low-cristobalite SiO2(101) with 4.9 single silanol groups per square nanometre, reaction O-VO(OiPr)2* + H → O-VO(OiPr)* + iPrOH (ligand's removal by a hydrogen atom; following O-H* + VO(OiPr)3 → O-VO(OiPr)2* + iPrOH; the grafted V is bonded to one O of the surface), lateral cell area of 1.63 nm² by ωB97M-V//r2SCAN+rVV10 (remark: not checked against measurements) => adsorption energy prior to reaction, negative for binding 0.04 eV, ΔE_rxn from the separated reactants to the separated products -1.70 eV, reaction energy from separated reactants to adsorbed products, before desorption -2.88 eV, E_des of the gaseous product 1.19 eV